Calculations on a surface O atom (bonded to Si, and to C of the adsorbate; 1.8 Å below the adsorbate-free surface's top heavy atom) beside reacted C2H4 (inserted into a surface Si-O bond) on SiO2 (amorphous, dried, strained and exposed Si, free OH: 1.4/nm²) (adsorbed at a surface density of 0.69 × 10¹⁴ per cm²) with r2SCAN on r2SCAN+rVV10 geometries (remark: one small patch, and a learned potential made the glass; the surface is metastable, as it has a lower form; other products may be lower) yield a Bader charge of O (ground state) of -1.39 e and a Bader charge of O (with the core hole, counting its charge) of -0.78 e.